Calculated properties

When Sc6RuTe2 [P-62m, hexagonal] is calculated with PBEsol+DMFT at 600 K with a fixed double counting, the DMFT magnetic-ion character of the band-edge states (lesser of the two edge values, 0 if there is no gap or a broad band defines it) is 0.00 %.
We ran r²SCAN+U on Nd4Cu5O11 [C2/m, monoclinic] and found that its density is 6.72 g/cm³ and its energy above the convex hull of competing phases is 32 meV atom⁻¹.
When FeNb2O7 [P-1] is calculated with r²SCAN+U+rVV10, the net spin moment is 0.1 μB per atom.
We ran a study of an altermagnet's splitting in HSE06 (with r²SCAN+U's k-mesh correction) on ludwigite Ni5SnO4(BO3)2 (remark: from a coarse k-mesh) and found that its mean AM spin splitting at the HSE06 level is 0.004 eV.
We ran r²SCAN on Ru4As3 [Pnma, orthorhombic] and found that its density is 9.73 g/cm³, its energy above the convex hull of competing phases is 137 meV atom⁻¹, its crystal binding energy relative to isolated atoms is 4.98 eV/atom and its electronic density of states at the Fermi level N(EF) is 0.85 per eV per atom.
When Ag3F8 [P21/c, monoclinic] is calculated with HSE, the calculated band gap Eg is 2.3 eV.
We ran r²SCAN on Cs3TlI4 [R-3m, rhombohedral] and found that its cell volume per atom is 55 Å3/atom.
When ordered In0.5Ga0.5Sb2 [R3m, rhombohedral] is calculated with r²SCAN+rVV10, the E_f is -0.1 eV/atom.
We ran r²SCAN on Ga2RuO6 [Pbcn] and found that its density is 6.06 g/cm³, its energy above the convex hull of competing phases is 87 meV atom⁻¹ and its crystal binding energy relative to isolated atoms is 4.70 eV/atom.
When LaSc2Ge3 [P21, monoclinic] is calculated with r²SCAN, the density is 5.62 g/cm³, the energy above the convex hull of competing phases is 79 meV atom⁻¹, the crystal binding energy relative to isolated atoms is 4.78 eV/atom and the electronic density of states at the Fermi level N(EF) is 0.61 per eV per atom.
We ran r²SCAN on Co3GaGe2 [P6/mmm] and found that its net spin moment is 0.0 μB per atom.
When Te2S6 [P21/c] is calculated with r²SCAN+rVV10, the bulk modulus K is 10 GPa.